Calculated properties

Compound & Symmetry & System & Method & Remark & Result \\
\hline
amorphous In-Ga-Zn oxide (In:Ga:Zn = 1:1:2) & - & O atom (bonded to 2 In, 1 Ga and 1 Zn; to 1 In, 1 Ga and 1 Zn without the defect; 2.96 Å from the defect) at an O vacancy holding two H (charge 0; as two H on metals; the missing O was bonded to 1 In, 1 Ga and 2 Zn; nearest metals In at 1.9 Å, Zn at 2.4 Å, Zn at 2.4 Å, Ga at 2.7 Å and Zn at 3.4 Å) & LAK on r²SCAN geometries & such values missed their lab check; a learned potential made the glass; includes a lasting rearrangement of the glass & ¹⁷O quadrupole coupling constant (C_Q) 1.50 MHz \\
neutral loss of CO on electron ionization of gaseous CF$_3$CO (products: CF$_3$⁺ + CO + 2 e⁻) & - & parent molecule: trifluoroacetyl radical & CCSD(T)//ωB97X-D3(BJ) & not checked against measurements & thermochemical threshold at 0 K 9.24 eV \\
beta-Si$_3$N$_4$ & P6$_3$/m & Hf on the Si site, charge -1, spin 1/2, about Cs symmetry, nucleus: Hf with 5 N at 2.00 to 2.72 Å, part of the defect and with the most spin & r²SCAN on HSE06 geometries & hardly checked against measurements for such a metal; the orbital term is left out, and may be large; the isotropic part lacks core polarization & ¹⁷⁷Hf isotropic hyperfine parameter a$_{iso}$ 35.9 MHz; ¹⁷⁷Hf anisotropic hyperfine parameter b (A∥ = a + 2b) 13.2 MHz \\
monoclinic HfO$_2$ & P2$_1$/c & Ba on the Hf site, net spin 1 μB at charge -1 and 0 μB at charge -2 & r2SCAN meta-GGA & one charge is never the lowest (negative U); such barriers missed their lab check, and real ones can be far lower & electron capture barrier E$_b$ (classical, CCD, initial charge state q = -1) 0.78 eV; Marcus activation energy for electron capture by the defect in charge state -1 1.51 eV \\
fourth transition state in the aqueous cleavage of the Si-O bond of Si(OH)F2-OSiH3 (a cluster model of SiO2) by F⁻ & - & 3 further explicit waters, etchant at 1 mol/L, associative path; at this point: Si-O breaks & B3LYP-D4/C-PCM & - & Si–O_LG distance (LG: leaving group) 2.345 Å; magnitude of the imaginary wavenumber 78 cm⁻¹ \\
periodic (110) heterostructure of rutile-structured TiO$_2$ and HfO$_2$ & - & 3 and 1 cation planes in turn, stress-free, space group Pm, the ideal rutile cell's axes a ≤ b & PBEsol on r²SCAN+rVV10 geometries & not checked against measurements; the rutile cell can't hold a distortion that may lower it & mean O Born charge Z* parallel to a -2.80 e; average Z*$_{bb}$(O) -2.80 e; mean Z*$_{cc}$(O) -3.47 e \\
K–Cr pair (neutral atoms, isolated) & - & lowest electronic state found & scalar-relativistic r²SCAN & - & E(HOMO) at a distance of 0.2 Å -3.56 eV; E(HOMO) at a distance of 0.25 Å -5.30 eV; E(HOMO) at a distance of 0.3 Å -4.67 eV; E(HOMO) at a distance of 0.35 Å -4.17 eV; E(HOMO) at a distance of 0.4 Å -3.42 eV; E(HOMO) at a distance of 0.45 Å -3.38 eV \\
B1 MgO & - & stress-free, space group Fm-3m, pseudocubic axes a ≤ b ≤ c & DFT-LDA & the same calculation in PBEsol on the r2SCAN+rVV10 structure missed its lab check & clamped-ion permittivity ε$_∞$,a 3.11; electronic dielectric constant ε$_∞$ along b 3.11; high-frequency dielectric constant along c 3.11 \\